First-principles data

zinc-blende SiGe, substitutional copper on the silicon site, an ordered alloy, charge 0, spin 1/2, about Cs symmetry, nucleus: Ge with 1 Cu at 2.39 Å and 3 Si at 2.39 to 2.40 Å, with the most spin by HSE06 (remark: not the lowest state that a search found; not HSE06's ground state; probably depends on the cell's size; a mean over unlike nuclei or directions; sensitive to the k-mesh; rough, as it's sensitive to the k-mesh; the isotropic part lacks core polarization) => principal HFCC A(⁷³Ge), smallest in magnitude -49.5 MHz, germanium-73 hyperfine tensor eigenvalue with the middle absolute value -49.9 MHz, principal component of A(⁷³Ge) with the largest absolute value -88.0 MHz
rutile GeO2 in #136, germanium vacancy defect adjacent to substitutional fluorine on the oxygen site, charge -2, spin 1/2, about Cs symmetry, nucleus: Ge with 6 O at 1.77 to 1.95 Å, 3.36 Å from the atom with the most spin, mean of 2 alike by HSE06 (remark: the isotropic part lacks core polarization) => principal HFCC A(⁷³Ge), smallest in magnitude 0.81 MHz, germanium-73 hyperfine tensor eigenvalue with the middle absolute value 1.02 MHz, principal component of A(⁷³Ge) with the largest absolute value 1.07 MHz
diamond cubic Si in Fd-3m, Ge on Si's site next to interstitial Cr, charge +1, spin 5/2, about C2v symmetry, nucleus: Ge with 4 Si at 2.39 to 2.47 Å and 1 Cr at 2.78 Å, part of the defect, 2.78 Å from the atom with the most spin by HSE06 (remark: the isotropic part lacks core polarization) => principal HFCC A(⁷³Ge), smallest in magnitude 0.41 MHz, germanium-73 hyperfine tensor eigenvalue with the middle absolute value 1.05 MHz, principal component of A(⁷³Ge) with the largest absolute value -1.38 MHz